DFT results

beta-Ga2O3, Mg incorporated on the Ga sublattice next to C incorporated on the O sublattice (Mg_Ga–C_O), charge +2, spin 1/2, on the O site with 3 Ga at a mean 1.91 Å and the Ga site with 6 O at a mean 2.00 Å, about C1 symmetry, nucleus: Ga with 3 O at 1.81 to 1.86 Å and 1 C at 2.01 Å, 2.01 Å from the atom with the most spin by PBEsol on HSE06 geometries → quadrupole coupling eQVzz/h of ⁶⁹Ga -34.7 MHz, net spin on the atom (in its Voronoi cell) 0.023 electrons
GaN, Ga monovacancy next to Mn incorporated on the Ga sublattice (V_Ga–Mn_Ga), charge 0, spin 5/2, about Cs symmetry, nucleus: Ga with 4 N at 1.93 to 1.95 Å, 3.21 Å from the atom with the most spin, mean of 2 alike by HSE06 (remark: may be spin-contaminated) → quadrupole coupling eQVzz/h of ⁶⁹Ga 3.60 MHz, field-gradient asymmetry η 0.28, net spin on the atom (in its Voronoi cell) 0.012 electrons, net s spin on the atom (in its PAW sphere) 0.003 electrons, net p spin on the atom (in its PAW sphere) 0.005 electrons, net d spin on the atom (in its PAW sphere) 0.003 electrons